Relaxed structures from a DFT study of interstitial O near the interface of amorphous Hf0.5Zr0.5O2 on amorphous SiO2

They can include metastable forms and reference structures, such as a clean host or a free molecule. Learned potentials proposed many of the starting structures, and made any amorphous part.

A periodic cell (Hf20O151Si35Zr20, charge -2), relaxed in r2SCAN:
226
Lattice="11 0 0 0 11 0 0 0 24.4819" pbc="T T T"
O 7.075 3.695 0.122
Hf 8.001 7.388 0.137
Si 8.053 2.384 0.221
Zr 3.239 10.78 0.317
O 0.763 8.653 0.45
O 1.174 3.319 0.53
O 7.1 1.23 0.914
Hf 4.304 7.613 0.93
O 9.354 2.81 1.118
Zr 10.602 4.715 1.13
O 6.223 8.047 1.248
Hf 10.781 10.255 1.233
O 1.491 0.317 1.354
O 8.67 5.838 1.408
O 9.029 8.753 1.391
Zr 7.302 10.133 1.512
O 3.944 0.891 1.937
O 3.377 9.293 1.936
O 9.177 0.202 2.064
Zr 2.256 2.253 2.142
O 0.529 6.054 2.276
O 4.28 3.333 2.462
O 3.394 6.749 2.484
Hf 5.699 1.947 2.792
O 5.861 10.826 2.928
O 7.44 2.967 2.999
O 0.23 9.133 2.959
Hf 7.835 4.988 3.13
O 0.34 1.9 3.156
Hf 9.33 1.953 3.187
O 1.919 3.965 3.181
O 9.808 4.19 3.224
Hf 1.679 7.688 3.3
O 7.597 9.211 3.348
O 5.924 5.475 3.53
Zr 9.373 8.305 3.485
Zr 3.848 5.004 3.636
Zr 3.683 10.524 3.587
O 2.592 1.166 4.059
O 8.314 6.652 4.216
Zr 0.365 5.069 4.321
O 8.254 0.641 4.447
O 10.938 7.165 4.521
O 2.692 8.857 4.575
O 5.35 1.705 4.707
O 2.169 6.101 4.657
Zr 6.717 10.182 4.913
Hf 1.113 1.972 5.202
O 4.722 10.18 5.224
O 9.97 2.34 5.304
O 3.842 3.897 5.323
O 7.572 4.423 5.353
O 9.32 9.054 5.416
O 6.198 8.218 5.49
O 0.289 0.148 5.623
Zr 6.519 6.242 5.611
O 4.483 6.321 5.583
O 1.264 3.919 5.737
O 10.128 5.287 6.034
Zr 9.222 0.389 6.24
Hf 4.205 8.385 6.222
Zr 9.893 7.288 6.379
Hf 4.384 2.256 6.464
Zr 8.928 3.653 6.589
Hf 2.747 5.195 6.64
O 2.353 1.667 6.838
O 7.357 10.682 6.768
O 8.021 6.814 7.028
Zr 1.034 9.973 7.048
O 2.97 9.783 7.149
O 0.596 8.001 7.236
O 8.489 1.834 7.448
O 5.96 2.964 7.545
O 3.178 7.045 7.518
O 4.937 0.611 7.557
O 10.114 10.337 7.819
O 3.535 3.833 7.921
O 1.212 5.479 8.044
O 5.112 8.848 8.006
O 0.024 2.98 8.078
O 5.798 5.877 8.133
Zr 6.759 1.05 8.421
O 8.754 4.412 8.405
O 1.451 10.968 8.813
Zr 1.562 2 8.949
Hf 3.817 10.476 8.947
Hf 7.77 6.163 8.961
Hf 1.751 7.266 9.014
Hf 5.198 4.096 9.158
O 9.763 6.573 9.249
Zr 10.727 4.62 9.259
Hf 4.886 7.48 9.442
O 3.477 1.5 9.549
O 3.154 8.624 9.646
O 8.24 10.988 9.581
O 7.008 7.832 9.732
O 0.466 8.713 9.787
Zr 10.292 10.487 9.807
O 5.722 10.869 9.895
O 6.268 2.496 10.03
O 3.527 6.013 10.006
O 6.722 5.047 10.36
O 0.006 1.26 10.514
O 1.214 3.493 10.47
O 0.969 6.063 10.576
Zr 7.223 9.62 10.786
O 4.117 3.692 10.908
O 9.504 3.994 10.951
O 9.272 9.171 11.011
Zr 10.409 7.472 11.115
Hf 4.538 1.663 11.304
O 5.149 8.496 11.261
O 3.708 10.701 11.386
Hf 2.553 4.907 11.497
Hf 7.549 3.641 11.626
Hf 10.742 2.674 11.985
O 9.014 6.524 12.223
Si 4.19 9.411 12.216
O 8.773 1.991 12.399
O 7.513 10.702 12.388
O 3.013 2.044 12.542
O 6.227 1.978 12.531
O 0.597 7.767 12.639
O 0.892 4.25 13.035
O 3.365 5.853 13.031
O 7.258 8.217 13.006
Si 7.53 1.13 13.05
O 3.046 8.651 13.088
O 0.526 1.591 13.43
O 7.431 4.284 13.38
O 5.219 9.856 13.43
Si 8.444 7.234 13.549
Si 2.096 1.453 13.734
O 2.361 10.901 14.022
Si 6.138 8.697 14.101
Si 0.164 7.703 14.177
O 9.644 4.123 14.254
O 5.263 7.355 14.343
O 9.604 8.147 14.259
Si 4.224 6.088 14.372
Si 2.494 9.377 14.441
Si 0.17 4.629 14.495
O 7.572 0.968 14.652
O 4.911 4.648 14.669
O 7.847 6.29 14.686
O 0.338 6.211 14.754
Si 8.183 4.684 14.937
O 2.57 2.249 15.048
O 1.108 8.743 14.972
O 6.997 9.392 15.305
O 3.367 6.392 15.742
O 3.509 9.304 15.711
Si 7.592 10.838 15.8
O 7.05 3.832 15.851
O 0.666 3.936 15.87
Si 5.461 3.942 16.027
O 4.778 2.496 16.365
O 9.067 5.088 16.433
O 9.084 10.851 16.449
Si 3.234 2.031 16.489
O 0.129 1.506 16.89
O 6.622 0.279 17.011
O 2.987 0.517 16.977
Si 0.755 3.004 17.171
Si 4.086 6.273 17.195
Si 3.315 9.963 17.174
O 4.916 4.882 17.263
O 2.34 2.912 17.522
O 5.177 7.448 17.452
Si 9.902 0.689 17.57
Si 8.788 5.611 17.901
O 2.27 9.089 18.049
O 7.484 6.529 18.06
O 4.623 9.932 18.072
Si 6.115 10.415 18.261
O 9.023 1.805 18.387
O 2.991 6.498 18.365
O 10.999 3.532 18.514
O 10.005 6.509 18.529
Si 6.374 7.544 18.539
O 6.975 9.061 18.521
O 10.373 10.634 18.711
O 8.538 4.361 18.927
Si 2.485 7.863 19.099
Si 9.553 3.145 19.155
O 6.102 0.355 19.549
O 1.078 7.539 19.747
Si 10.527 7.188 19.884
O 5.845 7.173 20.042
Si 9.898 10.202 20.197
O 3.507 8.301 20.3
O 9.79 8.594 20.255
O 8.46 10.802 20.613
Si 7.048 0.542 20.813
O 9.648 2.906 20.778
O 7.194 2.127 20.999
Si 4.688 7.542 21.122
O 10.358 6.181 21.157
O 10.973 10.84 21.237
Si 8.373 2.897 21.78
O 3.996 6.231 21.785
O 6.294 10.96 22.105
O 7.818 4.362 22.169
O 5.372 8.499 22.27
O 0.997 7.54 22.604
Si 0.439 0.317 22.7
O 1.002 1.856 22.696
Si 10.614 6.62 22.7
O 5.211 4.192 22.846
O 2.608 4.103 22.878
Si 3.892 5.134 22.992
Si 6.066 9.726 23.091
O 1.737 10.281 23.058
O 8.609 2.099 23.188
O 9.385 7.487 23.24
Si 6.693 4.63 23.316
Si 1.952 2.813 23.632
Si 1.6 8.653 23.578
O 6.732 6.173 23.701
O 10.776 5.391 23.755
O 7.436 9.347 23.883
O 10.404 10.993 23.868
O 3.166 8.572 23.97
O 3.065 1.817 24.272
O 5.164 10.263 24.341
O 3.917 5.933 24.392

A periodic cell (Hf20O151Si35Zr20, charge +1, net moment 1 μB), relaxed in r2SCAN:
226
Lattice="11 0 0 0 11 0 0 0 24.4819" pbc="T T T"
O 7.023 3.713 0.05
Hf 8.002 7.37 0.11
Si 7.975 2.393 0.163
Zr 3.268 10.768 0.226
O 0.736 8.698 0.469
O 1.173 3.293 0.581
O 7.014 1.284 0.927
Hf 4.296 7.599 0.909
O 9.287 2.815 1.066
Zr 10.56 4.667 1.125
O 6.213 7.998 1.208
O 1.567 0.267 1.284
Hf 10.77 10.31 1.267
O 9.043 8.739 1.374
O 8.671 5.872 1.481
Zr 7.263 10.117 1.47
O 3.952 0.889 1.888
O 3.374 9.257 1.918
O 9.052 0.169 1.987
Zr 2.206 2.116 2.087
O 0.606 5.903 2.327
O 4.155 3.367 2.499
O 3.403 6.712 2.5
Hf 5.652 1.964 2.692
O 5.842 10.829 2.935
O 0.208 1.573 2.986
O 7.37 3.018 2.976
O 0.224 9.125 2.962
Hf 9.251 1.921 3.1
O 9.787 4.146 3.221
Hf 7.854 4.991 3.184
Hf 1.67 7.676 3.295
O 7.536 9.134 3.289
Zr 9.343 8.276 3.402
Zr 3.724 10.466 3.527
O 1.63 3.544 3.574
O 5.938 5.504 3.618
Zr 3.957 5.052 3.667
O 2.529 1.007 3.946
Zr 0.317 5.052 4.336
O 8.347 6.648 4.317
O 8.211 0.622 4.376
O 10.944 7.165 4.478
O 5.344 1.74 4.636
O 2.755 8.777 4.562
O 2.181 5.996 4.664
Zr 6.712 10.126 4.859
Hf 1.101 1.94 5.014
O 10.012 2.363 5.2
O 4.713 10.213 5.25
O 9.243 9.093 5.33
O 3.858 3.916 5.366
O 7.623 4.423 5.415
O 6.184 8.197 5.492
O 4.503 6.322 5.647
O 0.307 0.136 5.657
Zr 6.557 6.237 5.71
O 1.274 3.885 5.892
Zr 9.234 0.353 6.111
O 10.191 5.325 6.065
Hf 4.176 8.428 6.205
Zr 9.854 7.364 6.311
Hf 4.468 2.221 6.367
O 2.449 1.647 6.624
Zr 9.039 3.649 6.6
Hf 2.82 5.258 6.63
O 7.321 10.672 6.729
O 8.066 6.755 7.118
O 8.447 1.836 7.233
O 0.517 8.073 7.206
Zr 0.924 10.114 7.244
O 3.128 7.115 7.446
O 2.871 9.794 7.383
O 4.91 0.602 7.58
O 5.965 2.92 7.616
O 9.867 10.308 7.796
O 0.098 3.136 7.87
O 3.477 3.715 7.941
O 1.289 5.53 8.035
O 5.141 8.774 7.976
O 5.845 5.786 8.199
Zr 6.804 0.994 8.277
O 8.839 4.259 8.535
Zr 1.902 2.277 8.561
O 0.935 0.498 8.724
Hf 1.706 7.412 8.889
Hf 7.815 6.049 9.042
Hf 4.077 10.374 9.03
Hf 5.161 3.989 9.259
Zr 10.854 4.656 9.271
O 9.833 6.527 9.285
Hf 4.958 7.416 9.427
O 3.391 1.328 9.555
O 3.613 5.749 9.63
O 6.116 10.502 9.646
O 8.461 1.133 9.739
O 3.213 8.533 9.688
O 0.471 8.92 9.691
Zr 10.148 10.79 9.796
O 6.978 7.642 9.861
O 5.975 2.233 10.122
O 1.356 3.504 10.332
O 6.906 4.628 10.253
O 1.096 6.207 10.551
Hf 7.978 2.907 10.686
O 9.122 9.291 10.786
O 9.839 3.697 10.945
O 3.962 3.716 11.031
O 4.012 6.259 10.973
Zr 10.427 7.647 10.999
Zr 7.099 9.427 11.08
O 10.899 0.89 11.205
O 5.174 8.502 11.323
O 3.876 10.675 11.349
Hf 4.195 1.75 11.476
Hf 2.51 5.053 11.716
O 8.897 6.63 11.911
Hf 0.254 2.619 11.975
Si 4.191 9.387 12.278
O 7.328 10.943 12.274
O 2.377 1.994 12.441
O 7.874 2.462 12.559
O 0.433 7.631 12.668
O 5.429 1.641 12.989
O 2.928 8.712 13.03
O 0.934 4.369 13.105
O 7.225 8.207 13.068
Si 6.985 1.238 13.176
O 3.28 5.817 13.374
Si 8.343 7.025 13.36
O 5.196 9.777 13.522
Si 1.85 1.446 13.924
O 0.315 1.909 13.855
O 1.997 10.869 14.001
O 7.655 5.825 14.186
Si 0.06 7.534 14.228
Si 6.131 8.669 14.241
O 9.451 7.743 14.309
Si 2.286 9.354 14.396
O 9.619 4.19 14.494
O 5.297 7.321 14.493
Si 0.217 4.56 14.611
Si 4.276 6.04 14.61
O 7.394 0.931 14.703
O 5.064 4.63 14.806
O 0.429 6.13 14.907
O 0.924 8.689 14.937
O 2.799 2.131 15.011
Si 8.337 4.825 15.277
O 7.034 9.374 15.386
O 3.342 9.272 15.612
Si 7.648 10.838 15.848
O 7.225 3.806 15.888
O 0.713 3.829 15.96
O 3.541 6.319 16.039
Si 5.612 3.872 16.135
O 9.208 10.878 16.312
O 4.98 2.394 16.359
Si 3.433 1.947 16.488
O 8.909 5.699 16.513
O 0.338 1.363 16.941
O 3.182 0.456 17.018
Si 3.391 9.873 17.107
O 6.841 0.246 17.18
Si 0.933 2.869 17.242
O 5.073 4.703 17.437
Si 4.33 6.156 17.448
Si 10.019 0.6 17.527
O 2.535 2.856 17.484
O 5.577 7.177 17.604
O 4.835 9.665 17.73
Si 8.984 5.741 18.118
O 2.4 9.057 18.086
O 9.168 1.744 18.326
Si 6.173 10.305 18.287
O 0.222 3.359 18.617
O 3.277 6.528 18.617
O 10.349 6.473 18.567
O 8.786 4.269 18.726
O 7.079 9.027 18.695
O 10.363 10.51 18.677
O 7.824 6.574 18.797
Si 6.555 7.503 18.847
Si 9.715 3.039 19.141
Si 2.646 7.913 19.215
O 5.916 0.19 19.599
O 1.252 7.592 19.889
Si 10.712 7.198 19.962
Si 9.87 10.163 20.184
O 5.866 7.186 20.275
O 9.88 8.553 20.308
O 3.62 8.478 20.401
O 8.392 10.725 20.529
Si 6.978 0.466 20.771
O 9.633 2.849 20.762
O 7.167 2.055 20.879
O 10.461 6.144 21.18
O 10.88 10.89 21.24
Si 4.672 7.599 21.271
Si 8.312 2.833 21.706
O 3.873 6.314 21.849
O 7.757 4.304 22.067
O 6.295 10.954 22.138
O 5.354 8.489 22.462
Si 0.396 0.336 22.695
O 0.963 1.876 22.709
Si 10.639 6.592 22.726
O 1.021 7.502 22.674
O 5.16 4.239 22.772
O 2.552 4.128 22.904
Si 3.838 5.155 22.995
O 1.7 10.287 23.027
O 8.51 2.053 23.138
Si 6.661 4.633 23.222
O 9.402 7.459 23.237
Si 6.1 9.745 23.151
Si 1.928 2.819 23.632
O 6.77 6.167 23.629
Si 1.57 8.678 23.596
O 10.757 5.357 23.787
O 10.403 0.03 23.906
O 7.488 9.358 23.901
O 3.151 8.621 23.973
O 3.055 1.819 24.247
O 3.906 5.913 24.42
O 5.249 10.288 24.444

A periodic cell (Hf20O151Si35Zr20), relaxed in r2SCAN:
226
Lattice="11 0 0 0 11 0 0 0 24.4819" pbc="T T T"
O 7.076 3.694 0.105
Hf 8.033 7.382 0.076
Si 8.003 2.344 0.193
Zr 3.272 10.767 0.252
O 1.204 3.287 0.542
O 0.778 8.682 0.466
O 7.022 1.239 0.929
Hf 4.325 7.61 0.909
O 9.339 2.769 1.044
Zr 10.611 4.662 1.123
O 6.254 8.01 1.217
Hf 10.781 10.29 1.24
O 1.54 0.29 1.314
O 8.704 5.777 1.27
O 9.031 8.729 1.396
Zr 7.285 10.116 1.493
O 3.952 0.886 1.877
O 3.405 9.277 1.896
O 9.117 0.192 2.023
Zr 2.241 2.183 2.095
O 0.542 6.012 2.299
O 4.196 3.34 2.431
O 3.366 6.727 2.445
Hf 5.675 1.953 2.656
O 7.408 2.974 2.909
Hf 7.803 4.969 2.93
O 5.848 10.852 2.912
O 0.235 9.168 2.959
O 0.279 1.766 3.067
Hf 9.305 1.955 3.138
O 9.766 4.19 3.166
Hf 1.667 7.696 3.256
O 1.789 3.762 3.365
O 5.87 5.498 3.359
O 7.61 9.297 3.362
Zr 9.373 8.37 3.476
Zr 3.687 10.508 3.536
Zr 3.823 5.016 3.598
O 2.607 1.151 4.003
O 8.259 6.679 3.971
Zr 0.297 5.114 4.318
O 8.289 0.701 4.46
O 10.933 7.227 4.542
O 2.737 8.835 4.5
O 5.447 1.76 4.627
O 2.152 6.094 4.62
Zr 6.709 10.301 4.904
Hf 1.141 2.127 5.053
O 7.455 4.478 5.229
O 4.702 10.277 5.209
O 9.956 2.496 5.259
Zr 6.532 6.383 5.298
O 3.832 3.981 5.356
O 6.179 8.342 5.385
O 4.516 6.381 5.526
O 9.297 9.069 5.451
O 0.271 0.325 5.606
O 1.196 4.012 5.814
O 10.017 5.374 5.923
Hf 4.196 8.429 6.161
Zr 9.226 0.563 6.277
Hf 4.465 2.289 6.285
Zr 9.88 7.377 6.397
Zr 8.813 3.787 6.464
Hf 2.68 5.269 6.616
O 2.45 1.784 6.675
O 7.373 10.793 6.787
O 7.899 6.832 6.879
O 2.945 9.853 7.03
Zr 1.027 10.196 7.043
O 0.481 8.224 7.346
O 8.423 2.005 7.442
O 3.062 7.131 7.436
O 4.938 0.709 7.472
O 5.87 3.054 7.581
O 1.079 5.626 7.931
O 5.062 8.84 7.934
O 10.144 10.57 7.876
O 3.313 3.87 8.056
O 0.084 2.969 8.17
O 8.83 4.667 8.263
Zr 6.736 1.102 8.426
O 5.516 5.972 8.378
O 1.593 0.248 8.712
Zr 1.879 2.317 8.736
Hf 7.545 6.252 8.82
Hf 3.808 10.593 8.775
Hf 1.709 7.375 8.962
O 9.688 7.074 9.094
Hf 5.097 4.079 9.215
Zr 10.684 4.632 9.223
Hf 4.789 7.665 9.531
O 8.235 0.122 9.648
O 3.113 8.857 9.594
O 3.581 1.537 9.738
O 5.724 10.712 9.672
O 6.912 7.886 9.752
Zr 10.251 10.573 9.886
O 0.541 8.855 10.016
O 6.192 2.463 10.146
O 6.781 4.882 10.145
O 3.267 6.34 10.143
O 9.165 6.257 10.24
O 0.752 6.104 10.361
O 1.213 3.581 10.486
O 9.478 3.706 10.789
Zr 7.166 9.713 10.753
O 0.041 1.043 10.888
O 3.997 3.933 10.997
O 9.22 9.196 11.079
Zr 10.502 7.607 11.168
O 5.161 8.638 11.387
Hf 7.577 3.614 11.481
Hf 4.394 1.92 11.568
Hf 2.371 5.186 11.6
Hf 10.795 2.641 11.967
O 4.154 10.998 11.969
O 7.244 10.848 12.355
O 8.728 2.075 12.527
O 7.848 5.289 12.544
O 1.04 7.067 12.506
Si 4.367 9.513 12.508
O 2.698 2.178 12.635
O 6.253 2.304 12.727
O 0.725 4.35 13.03
Si 7.457 1.223 13.129
O 7.304 7.892 13.132
O 3.027 8.796 13.084
O 3.435 5.81 13.207
O 9.72 7.168 13.253
Si 8.172 6.558 13.45
O 1.672 10.868 13.676
Si 1.867 1.46 13.839
O 0.344 1.996 13.802
O 5.348 9.643 13.807
Si 0.286 7.171 13.921
Si 2.093 9.443 14.247
Si 6.331 8.494 14.321
O 9.525 4.045 14.527
Si 4.304 5.98 14.544
Si 0.147 4.379 14.586
O 5.401 7.198 14.644
O 0.747 8.572 14.56
O 7.561 0.886 14.701
O 5.066 4.548 14.774
O 0.334 5.975 14.959
O 7.984 6.119 14.992
O 2.706 1.749 15.178
O 7.354 9.244 15.367
Si 8.453 4.675 15.584
O 2.935 9.574 15.604
Si 7.838 10.753 15.816
O 0.724 3.71 15.93
O 3.437 6.227 15.921
O 7.183 3.758 16.003
Si 5.558 3.823 16.141
O 9.39 10.889 16.288
O 4.929 2.345 16.371
Si 3.393 1.879 16.621
O 9.342 4.985 16.873
O 0.413 1.351 17.087
Si 3.376 9.928 17.1
O 7.055 0.145 17.168
Si 0.932 2.889 17.301
O 4.949 9.706 17.286
O 3.213 0.495 17.419
O 4.976 4.686 17.4
Si 4.12 6.071 17.39
O 2.539 2.932 17.516
Si 10.053 0.619 17.581
O 5.226 7.202 17.711
O 2.551 8.98 18.096
Si 6.197 10.211 18.145
O 9.185 1.805 18.324
Si 8.974 5.594 18.308
O 7.583 6.358 18.255
O 2.996 6.34 18.529
O 6.989 8.879 18.629
O 0.193 3.418 18.66
O 10.158 6.603 18.69
Si 6.449 7.359 18.743
O 10.314 10.501 18.722
Si 2.646 7.798 19.19
Si 9.735 3.011 19.279
O 8.79 4.317 19.265
O 5.891 0.09 19.465
O 1.22 7.688 19.88
Si 10.695 7.258 20.049
Si 9.835 10.178 20.235
O 6.016 7.003 20.268
O 3.743 8.268 20.3
O 9.854 8.582 20.444
O 8.332 10.691 20.509
Si 6.897 0.406 20.689
O 7.122 1.993 20.845
O 9.664 2.605 20.861
O 10.512 6.143 21.213
Si 4.793 7.458 21.237
O 10.867 10.916 21.245
Si 8.285 2.699 21.727
O 3.967 6.2 21.819
O 6.191 10.882 22.037
O 7.797 4.195 22.097
O 5.415 8.403 22.414
Si 0.411 0.335 22.695
O 0.987 1.867 22.692
O 1.086 7.495 22.661
O 5.217 4.163 22.837
Si 10.712 6.579 22.76
O 2.606 4.098 22.89
Si 3.902 5.098 23.015
O 1.709 10.278 23.018
Si 6.096 9.706 23.11
O 8.428 1.924 23.158
Si 6.72 4.585 23.253
O 9.484 7.463 23.264
Si 1.96 2.797 23.617
O 6.828 6.138 23.584
Si 1.612 8.672 23.591
O 10.861 5.333 23.775
O 10.405 0.019 23.888
O 7.497 9.366 23.858
O 3.189 8.61 23.955
O 3.084 1.792 24.215
O 3.963 5.912 24.407
O 5.234 10.253 24.389

A periodic cell (Hf20O151Si35Zr20, charge -2), relaxed in r2SCAN:
226
Lattice="11 0 0 0 11 0 0 0 24.4819" pbc="T T T"
O 7.071 3.699 0.078
Hf 8.041 7.387 0.142
Si 7.997 2.354 0.2
Zr 3.292 10.789 0.247
O 1.211 3.29 0.541
O 0.775 8.7 0.512
O 7.009 1.253 0.916
Hf 4.312 7.623 0.928
O 9.332 2.779 1.046
Zr 10.599 4.66 1.174
O 6.246 8.013 1.211
O 1.552 0.292 1.297
O 8.693 5.781 1.316
Hf 10.775 10.313 1.31
O 9.03 8.737 1.443
Zr 7.293 10.139 1.516
O 3.946 0.923 1.868
O 3.48 9.325 1.866
O 9.084 0.208 2.027
Zr 2.208 2.181 2.118
O 0.547 5.992 2.321
O 4.146 3.371 2.439
O 3.326 6.758 2.444
Hf 5.647 1.989 2.675
O 7.388 2.995 2.889
O 5.85 10.894 2.912
O 0.237 1.698 3.029
Hf 7.777 4.993 3.006
O 0.218 9.185 3.014
Hf 9.286 1.979 3.163
O 9.754 4.196 3.19
O 5.845 5.518 3.345
Hf 1.607 7.673 3.311
O 1.678 3.708 3.396
O 7.581 9.303 3.372
Zr 3.689 10.525 3.529
Zr 3.85 5.062 3.605
Zr 9.357 8.395 3.598
O 2.574 1.142 3.986
O 8.229 6.704 4.034
Zr 0.267 5.104 4.395
O 8.27 0.719 4.458
O 2.755 8.843 4.467
O 5.411 1.812 4.629
O 2.148 6.09 4.636
O 10.917 7.197 4.562
Zr 6.699 10.309 4.916
Hf 1.131 2.15 5.056
O 7.456 4.479 5.198
O 4.703 10.307 5.195
O 9.952 2.528 5.251
O 3.824 3.991 5.317
Zr 6.555 6.396 5.431
O 6.154 8.349 5.374
O 4.512 6.383 5.533
O 9.267 9.111 5.512
O 0.257 0.336 5.572
O 1.219 4.026 5.838
O 10.001 5.348 6.033
Hf 4.186 8.457 6.152
Zr 9.232 0.51 6.266
Hf 4.463 2.348 6.327
Zr 8.755 3.769 6.516
Hf 2.738 5.299 6.621
Zr 9.883 7.348 6.588
O 2.435 1.794 6.655
O 7.351 10.794 6.785
O 7.841 6.815 6.945
O 2.983 9.924 6.99
Zr 1.062 10.237 7.017
O 0.683 8.269 7.174
O 8.461 1.957 7.433
O 4.941 0.761 7.469
O 5.947 3.099 7.547
O 3.163 7.148 7.489
O 1.191 5.608 7.921
O 5.073 8.921 7.9
O 10.157 10.534 7.853
O 3.393 3.832 7.997
O 0.082 3.013 8.142
Zr 6.748 1.134 8.42
O 8.712 4.535 8.355
O 5.577 5.982 8.379
O 9.851 6.897 8.561
O 1.598 0.285 8.705
Zr 1.871 2.354 8.732
Hf 3.808 10.614 8.767
Hf 1.667 7.413 8.927
Hf 7.773 6.311 9.021
Hf 5.163 4.138 9.209
Zr 10.648 4.707 9.152
Hf 4.797 7.656 9.425
O 8.24 0.147 9.619
O 3.093 8.883 9.552
O 3.57 1.544 9.732
O 6.889 7.988 9.654
O 5.716 10.784 9.676
O 0.441 8.812 9.898
Zr 10.264 10.552 9.867
O 6.231 2.509 10.112
O 3.246 6.376 10.143
O 6.734 4.975 10.258
O 0.716 6.109 10.307
O 1.227 3.609 10.46
O 8.909 6.296 10.745
Zr 7.162 9.74 10.709
O 9.514 3.708 10.779
O 0.072 1.029 10.876
O 4 3.944 10.962
O 9.2 9.222 11.04
Zr 10.35 7.5 11.108
O 5.153 8.642 11.323
Hf 4.401 1.941 11.532
Hf 7.61 3.644 11.47
Hf 2.346 5.236 11.555
Hf 10.822 2.642 11.925
O 4.169 0.01 11.972
O 7.263 10.82 12.364
O 8.752 2.063 12.511
O 1.019 6.985 12.459
Si 4.372 9.504 12.453
O 2.699 2.164 12.61
O 6.264 2.278 12.69
O 7.715 5.106 12.799
O 0.725 4.322 13.033
O 3.024 8.788 13.026
Si 7.476 1.215 13.095
O 7.291 7.815 13.106
O 3.428 5.805 13.204
O 9.71 7.131 13.267
Si 8.171 6.492 13.45
O 1.692 10.858 13.698
Si 1.872 1.456 13.815
O 0.349 1.98 13.79
O 5.345 9.589 13.767
Si 0.286 7.126 13.872
Si 2.1 9.408 14.204
Si 6.335 8.449 14.28
Si 4.296 5.961 14.533
O 0.756 8.536 14.502
O 9.539 4.023 14.567
Si 0.157 4.359 14.582
O 7.58 0.887 14.682
O 5.406 7.166 14.661
O 5.038 4.519 14.783
O 0.351 5.956 14.95
O 8.049 6.166 15.047
O 2.717 1.768 15.155
O 7.349 9.227 15.326
Si 8.463 4.69 15.591
O 2.942 9.5 15.576
Si 7.826 10.735 15.779
O 0.744 3.703 15.937
O 3.44 6.214 15.925
O 7.182 3.781 16.016
Si 5.559 3.811 16.141
O 9.369 10.852 16.304
O 4.937 2.328 16.383
Si 3.396 1.86 16.598
O 9.35 4.959 16.901
O 7.023 0.122 17.125
O 0.398 1.335 17.067
Si 3.363 9.888 17.066
Si 0.935 2.865 17.292
O 4.93 9.666 17.302
O 3.204 0.458 17.364
O 4.97 4.663 17.409
Si 4.129 6.056 17.385
O 2.54 2.886 17.526
Si 10.046 0.601 17.575
O 5.251 7.172 17.71
O 2.527 8.963 18.083
Si 6.189 10.197 18.127
O 9.177 1.785 18.323
Si 8.995 5.578 18.327
O 7.616 6.363 18.298
O 3.012 6.336 18.531
O 6.986 8.874 18.628
O 0.198 3.381 18.662
O 10.191 6.569 18.721
O 10.346 10.506 18.733
Si 6.459 7.35 18.752
Si 2.652 7.792 19.188
Si 9.736 2.987 19.28
O 8.801 4.298 19.283
O 5.902 0.095 19.441
O 1.241 7.667 19.907
Si 10.713 7.244 20.078
Si 9.851 10.176 20.241
O 6.014 6.998 20.275
O 3.759 8.281 20.28
O 9.871 8.578 20.437
O 8.342 10.684 20.476
Si 6.909 0.398 20.669
O 7.13 1.984 20.837
O 9.666 2.582 20.862
Si 4.791 7.467 21.24
O 10.512 6.148 21.253
O 10.852 10.911 21.278
Si 8.287 2.695 21.731
O 3.945 6.219 21.812
O 6.214 10.858 22.01
O 7.796 4.194 22.076
O 5.417 8.407 22.41
Si 0.397 0.335 22.735
O 0.964 1.871 22.705
O 1.067 7.509 22.701
O 5.223 4.199 22.808
Si 10.697 6.589 22.807
O 2.603 4.105 22.882
Si 3.895 5.113 23.014
O 1.696 10.28 23.034
Si 6.115 9.704 23.112
O 8.431 1.928 23.16
Si 6.729 4.606 23.241
O 9.472 7.482 23.291
Si 1.959 2.801 23.618
O 6.858 6.153 23.579
Si 1.599 8.685 23.635
O 10.841 5.34 23.812
O 10.398 0.016 23.93
O 7.506 9.368 23.868
O 3.182 8.613 23.96
O 3.1 1.791 24.158
O 3.961 5.921 24.402
O 5.241 10.281 24.355
